When a neutral Se-on-Te antisite defect (Se_Te) in monoclinic Sn2Se3Te (space group Pm) (24-atom host supercell) is calculated with HSE06+D3(BJ), the calculated largest gap near E_F is 0.710 eV and the calculated electronic gap between occupied and empty levels is 0.710 eV.
When a Rh atom occupying an Ag lattice site (Rh_Ag) in tetragonal AgInS2 (x_Rh = 25%) is calculated with hybrid DFT (HSE06), the calculated largest gap near E_F is 0.612 eV, the calculated electronic gap between occupied and empty levels is 0.612 eV, the net magnetic moment of the simulation cell (spin only) is 2 μ_B and the maximum local spin moment is 1.476 μ_B. Measurements on undoped AgInS2 (tetragonal chalcopyrite, I-42d) find a band gap of 1.87 eV.